MACE-MPA-0 (machine-learned potential) predicts that Ti6Ga2C (Fm-3m) has an arithmetic mean of the Voigt and Reuss shear moduli of 54.67 GPa, an E_Hill of 145.1 GPa, an elastic modulus C11 of 170.1 GPa, an elastic modulus C12 of 124.2 GPa, an elastic modulus C44 of 96.50 GPa and a Voigt-Reuss-Hill Poisson ratio ν_VRH of 0.327.
r2SCAN predicts that Pb3CdSe2Te2 (R-3m) has a cell volume per atom of 30.2 A^3/atom.